rhombohedral InO6SbZn2 in R3
functional: hybrid DFT (HSE06)
computed direct gap Eg^dir: 3.15 eV
computed electronic band gap Eg with SOC included: 3.14 eV

Bi2SnTe4 in R-3m
functional: r2SCAN+rVV10
computed direct gap Eg^dir: 0.71 eV